Simulation summary

When Ca2Pt4GeSb3 (P-4m2, no. 115) is calculated with r2SCAN, the interband ε2 (3 eV) is 8.2 and the interband ε2 (5 eV) is 7.5. When InSn2Bi (R3m, no. 160) is calculated with r2SCAN+rVV10, the unscreened plasma energy of free electrons is 7.10 eV, the least unscreened plasma energy over polarisations is 5.73 eV, the lowest plasmon is 12.43 eV, the plasmonic quality −ε1/ε2 at 633 nm is 1.0, the sunlight absorbed by an opaque piece is 21 % and the daylight through a 10 nm film is 19 %.